Compound & Space group & expt. & Method & Remark & Formation energy [eV/atom] \\
\hline
Al7PSb6 & I-4m2 & - & HSE06 & - & -0.32 \\
AuCoFeV & Pmmm & - & PBEsol & doubtful & -0.01 \\
AlGa5N3P3 & P3m1 & - & PET-MAD-S 1.6 (machine-learned potential) & - & -0.41 \\
Cl2Sn & P-3m1 & Cl2Sn (rhombic, Pnma): formation enthalpy = -331 kJ/mol (298 K) & SevenNet-l3i5 (machine-learned potential) & doubtful: it includes the strain energy of another functional's geometry & -1.00 \\
Ni3Cu5 & P4mm & - & BLYP & doubtful: it includes the strain energy of another functional's geometry & 0.07 \\
Lu2Sc6SbAs7 & Imm2 & - & PBEsol & - & -1.34 \\
Pd8Pt4TaZr3 & I4/mmm & - & PET-OMat-S (machine-learned potential) & - & -0.79 \\
Ge2SeTe & Pmn21 & - & LDA & - & -0.13 \\
Al4PtRh3 & Im-3m & - & HSE06 & - & -1.26 \\
Co3Ru2Si10 & R-3m & - & LDA & doubtful: it includes the strain energy of another functional's geometry & -0.48 \\
Cr8Ta & I4/mmm & - & r2SCAN & - & 0.29 \\
AsRh4Sb3Zr4 & P-43m & - & PBEsol & - & -1.01 \\